We ran r²SCAN on Mn substituting for Ta (site 2 of 2) in hexagonal TaZn₃ in #194 (substitution level 1/12) and found that its density of states within about 0.4 eV of the Fermi level is 0.338 states/eV per atom, its spin polarisation near the Fermi level is 4.47 %, its net spin moment of the cell is 2.523 μB and its largest spin moment on one atom is 3.563 μB.
When Au substituting for Cu (next to 4 Ag, 4 Ni and 4 Sn) in monoclinic Ni₃Ag₇Cu₂Sn₄ in #6 (substitution level 1/4) is calculated with r²SCAN, the density of states within about 0.4 eV of the Fermi level is 0.374 states/eV per atom.